With DFT-PBEsol, we obtain for Al4AsP2Sb [Pmm2] (remark: doubtful: it includes the strain energy of another functional's geometry) a mixing enthalpy with respect to Pmm2 Al4As3Sb and Pmm2 Al4P3Sb of 8.691 meV/atom.